CuOSSn (P4/nmm, #129) by r2SCAN+rVV10 → ρλ product along the least favorable axis 306 ×10⁻¹⁶ Ω m²
RbCo(SO4)2 (C2/m) by r2SCAN+U → electron DOS effective mass 8.5 m_e, effective density of states in the conduction band at 300 K 6.2e+20 cm⁻³, E(next same-spin CB) − E(lowest CB) 0.21 eV, m_h* 6.3 m_e, m_dh* 8.9 m_e, effective density of states at the valence band edge at 300 K 6.6e+20 cm⁻³